Within DFT (PBEsol), CoFeNiV in #47 (remark: doubtful; without LO-TO splitting) is found to have a highest-frequency Γ mode without LO–TO splitting of 289 cm^-1. Within DFT (PBEsol), Co$_2$Ga$_2$Ir$_2$MnZn in #99 is found to have a ΔE$_f$ of -0.27 eV atom⁻¹. CeCoSi in #129 was studied in WC, where its electronic density of states near the Fermi level (within about 0.2 eV) equals 2.756 states/eV per atom and its largest local spin magnetic moment μ$_{spin}$ equals 0.000 Bohr magnetons. Fe$_2$O$_5$SrY in #123 was studied in HSE06 hybrid DFT (remark: doubtful: it includes the strain energy of another functional's geometry), where its ΔE$_f$ equals -2.46 eV atom⁻¹. Within optPBE-vdW, pyrite-type palladium diselenide is found to have a ΔE$_f$ of -0.24 eV atom⁻¹. Al$_2$FeMg$_2$S$_6$ in #12 was studied in PBEsol+SOC, where its calculated VBM–CBM gap equals 0.00 eV. TaHf7 in I4/mmm (on the lattice of TaNb7) was studied in DFT (PBEsol), where its electronic density of states near the Fermi level (within about 0.2 eV) equals 1.265 states/eV per atom. Br$_2$Cl$_4$HfRb$_2$ in #12 was studied in r2SCAN0, where its calculated E$_g$ (direct) equals 6.021 eV. MgO$_3$Zn$_2$ in #119 (+1% biaxial strain in the (110) plane) was studied in DFT (PBEsol) (remark: without LO-TO splitting), where its highest-frequency Γ mode without LO–TO splitting equals 579 cm^-1. cadmium(II) telluride in #136 (+2.25% shear strain between [001] and [110]) was studied in r2SCAN meta-GGA, where its m$_e$* equals 0.10 m_e. As measured, unstrained CdTe (F-43m) has an electron mass of 0.11 m_e (density-of-states). Within DFT (PBEsol), Ag$_2$BiO$_4$Sb in #5 (remark: doubtful) is found to have an ε$_s$ of 12.7. Within r2SCAN meta-GGA, InNb$_6$Ti in #38 (at 1.5 GPa) is found to have a lattice parameter along the a axis of 3.361 Å, a lattice constant b of 9.271 Å, a c lattice constant of 9.292 Å, a volumetric mass density of 8.259 g/cm3, a mean nearest-neighbor separation of 2.811 Å and a minimum distance from Ti to its nearest neighbors of 2.757 Å. cubic potassium metaniobate (+3% uniaxial strain along [001]) was studied in vdW-DF-C09, where its total energy per atom referenced to zero strain equals 12.84 meV per atom and its uniaxial stress (+ tensile, − compressive) equals 10.43 GPa. Within r2SCAN meta-GGA, ordered SrCaSi$_{0.5}$Ge$_{0.5}$ in #74 (+3% biaxial strain in the (001) plane, other dimensions held) is found to have a m$_e$* of 0.34 m_e. Within DFT-LDA, CaFe2B2 in I4/mmm (at 2 GPa) is found to have an electronic density of states near the Fermi level (within about 0.2 eV) of 0.729 states/eV per atom, a spin polarisation near the Fermi level of -24.51 % and a largest local spin magnetic moment μ$_{spin}$ of 0.681 Bohr magnetons. ordered In$_{0.5}$Ga$_{0.5}$As in #166 was studied in revTPSS, where its electronic density of states near the Fermi level (within about 0.2 eV) equals 0.549 states/eV per atom and its mean Fermi speed equals 7.695 10⁵ m/s.